formula; space group; case; method; remark; ΔE_f [eV]
HfZrCN; P4/mmm; neutral Zr vacancy, 32-atom cell, from the pure elements; optB86b-vdW; doubtful: it includes the strain energy of another functional's geometry; 6.4
hexagonal CdTe; -; neutral missing tellurium atom, 36-atom supercell, Te-rich conditions; DFT-PBE; -; 2.7